Formula, Symmetry, System, Functional, Remark, Minimum Sb–Zn interatomic distance in charge state 0 [angstrom], Displacement of Sb from the lattice site in charge state 0 [angstrom], Minimum Sb–Zn interatomic distance in charge state -1 [angstrom], Displacement of Sb from the lattice site in charge state -1 [angstrom]
Zn4SeS3, P-43m, "Sb_{S}, ordered alloy", hybrid DFT (HSE06), this charge state isn't settled, 2.52, 0.07, 2.49, 0.01